First-principles data

Formula & Space group & System & Functional & Remark & Result \\
\hline
Hf$_x$Zr$_{1-x}$S$_2$ (x = 0.743) & P$\bar{3}$m1 & statistically disordered mixed crystal & hybrid DFT (HSE06) & - & computed fundamental gap including spin–orbit effects 1.78 eV; smallest direct gap among the calculated k-points 2.68 eV; computed bowing constant of the band gap 0.12 eV \\
MgMo$_x$Cr$_{1-x}$O$_4$ (x = 0.75) & C2/m & statistically disordered mixed crystal & hybrid DFT (HSE06) & - & computed fundamental gap including spin–orbit effects 4.06 eV \\
Mg$_{2.25}$Sn$_{0.75}$N$_2$ & Ia$\bar{3}$ & statistically disordered mixed crystal & hybrid DFT (HSE06) & The cell didn't keep the structure that is given, since its atoms moved up to 1.9 Å from their sites and it was strained by 6%, so its values are those of a distorted form & computed fundamental gap including spin–orbit effects 1.22 eV \\